Calculated properties

| Compound | Theory | Height of Zn above the clean surface's top atoms [Å] | Displacement of Zn from the lattice site [Å] | Distance from Zn to the nearest Rh [Å] | Bader charge of Zn [e] | Largest displacement of a host atom [Å] |
|---|---|---|---|---|---|---|
| single Zn-for-Rh substitution in the uppermost atomic plane of Rh(100) | rev-vdW-DF2 | 0.11 | 0.11 | 2.71 | 0.34 | 0.02 |